Formula  Symmetry  Method  Remark  ScSF–LuSF mixing energy (P4/nmm endmembers as reference) [meV atom⁻¹]
LuSc3S4F4  I4mm  optB88-vdW  doubtful: it includes the strain energy of another functional's geometry  8.970
Lu3ScS4F4  I4mm  optB88-vdW  doubtful: it includes the strain energy of another functional's geometry  7.839